a-InGaZnO4, O atom (bonded to 2 In, 1 Ga and 1 Zn; 3.30 Å from the defect) at an O vacancy (charge +2; the missing O was bonded to 2 Ga and 1 Zn; nearest metals Ga at 2.3 Å, Zn at 2.4 Å, Ga at 2.4 Å, Ga at 3.1 Å and In at 3.5 Å) by DFT-r2SCAN (remark: such values missed their lab check; a learned potential made the glass; the sign means little, as η is near 1) => quadrupole coupling C_Q of ¹⁷O 1.73 MHz, field-gradient asymmetry η 0.97
RuO4 on O-precovered Ru(0001) (9.8 O/nm²), 1.02 nm² surface supercell by r2SCAN+rVV10//rev-vdW-DF2 (remark: the same calculation in rev-vdW-DF2 missed its lab check on clean surfaces) => adsorption energy (negative if bound) -3.00 eV
amorphous SiO2 with 2.1 OSiMe3 and 2.1 OH per nm², band of the O-H stretch of hydrogen-bonded OH bonded to Si (one mode per cell), 1.5 nm² cell by r2SCAN+rVV10 (remark: one small patch, and a learned potential made the glass) => mean length of the stretching bonds 0.971 Å, Cartesian force constant between the bond's two atoms (along the bond) 42.9 eV/Å², hydrogen-bond length from H to O 1.70 Å
ZnEt2 adsorbed on amorphous HfO2 with 6.7 OH per nm², non-dissociative adsorption, θ = 0.84 nm⁻² by HSE06-D3//r2SCAN+rVV10 (remark: not checked against measurements; one small patch, and a learned potential made the glass) => adsorption energy (negative if bound) -1.16 eV